Computed values

Q: What does GGA-PBEsol give for Ag3 La4 Pd1 (Pmm2)?
A: The electronic DOS in a window of about ±0.4 eV centered on the Fermi energy is 0.998 states/eV per atom.

Q: What does BEEF-vdW give for the (010) surface of Al5 Ba1 Pd2 (Immm) (11.0 Å film) (remark: doubtful: it includes the strain energy of another functional's geometry)?
A: The γ_surf is 1.17 J m⁻².

Q: What does DD-r2SCANH give for ZrCl2I2 (P2/c)?
A: The theoretical largest energy gap near the Fermi level is 3.905 eV and the theoretical HOMO-LUMO gap is 3.905 eV.

Task: estimate the rVV10 result for Re1 S9 Te1 W4 (Cm).
Answer: electronic DOS in a window of about ±0.4 eV centered on the Fermi energy 0.349 states/eV per atom, degree of spin polarisation around EF 9.30 % and maximum atom-resolved spin moment 0.472 Bohr magnetons

Task: estimate the r2SCAN+D3(BJ)-ATM result for Ir substituting for V in scheelite-type LuVO4 (I41/a) (1 in 4).
Answer: substitution energy E_sub 8.06 eV

Q: What does GGA-PBEsol give for a two-dimensional structure of Hf3 Se8 Te2 Ti2?
A: The electron work function is 5.13 eV.

Task: estimate the rVV10 result for a two-dimensional structure of Hf1 S2 Se2 Zr1 (C2/m) (1 layer).
Answer: cleavage energy Ecl 0.37 J m⁻²

Task: estimate the r²SCAN result for OII-hafnium oxide.
Answer: a-axis lattice constant 5.541 angstrom, unit cell dimension b 3.317 angstrom and unit-cell edge length c 6.468 angstrom